Computed values

GaZnLiRh (Pm), superlattice period 1 + 1 by DFT (r2SCAN) => average volume per atom 14 A^3/atom
ordered PbSe0.5S0.5 (P4/mmm), superlattice period 3 + 3 by PET-MAD-S 1.6 (machine-learned potential) => average volume per atom 28 A^3/atom
Zn4CuCaBaGe3 (Pmm2), superlattice period 1 + 1 by DFT (r2SCAN) => average volume per atom 20 A^3/atom
RuNiBaGe2 (I-4m2) by DFT (r2SCAN) => average volume per atom 21 A^3/atom